First-principles data

| crystal | symmetry | theory | elastic constant C13 [GPa] | elastic constant C33 [GPa] | elastic constant C44 [GPa] | Voigt-Reuss-Hill Poisson ratio ν_VRH | speed of sound (longitudinal, polycrystalline) [km/s] | aggregate shear-wave velocity V_S [km/s] |
|---|---|---|---|---|---|---|---|---|
| Sr5Se4Te | I4/m | DFT-PBEsol | 13.63 | 100.6 | 19.62 | 0.237 | 4.099 | 2.405 |